crystal & space group & system & method & theoretical minimum direct band gap [eV] \\
\hline
C10H10Cl4N2Pt & C2/m & at 6 GPa & r2SCAN+D3(BJ) & 1.208 \\
Sn4TeS7 & P3m1 & - & rVV10 & 0.724 \\